First-principles data

Crystal	Space group	Case	Theory	N(E) within ~0.2 eV of EF [states/eV per atom]
VW2Si6	Immm, #71	under an applied pressure of 12 GPa	GGA-PBEsol	0.287
In2AlTe4	I-4, #82	-	MS-B86bl	0.344